Compound, System, Functional, Remark, per-cell infrared absorption intensity for light polarized normal to the surface [km/mol]
amorphous SiO2 slab bearing 4.1 OH per square nanometer of surface, "band of the C-C stretch of CH3 bonded to C (mixed with the C-C stretch of CH2 bonded to C and Si; one mode per cell) at the reacting site before the step O-H* + O-Si(nPr)Cl2* → (O)2Si(nPr)Cl* + HCl (earlier: Si(nPr)Cl3 binds at O-H and loses Cl as HCl), in-plane cell area of 1.5 nm²", GGA-PBEsol, "not checked against measurements; one small patch, and a learned potential made the glass", 1.2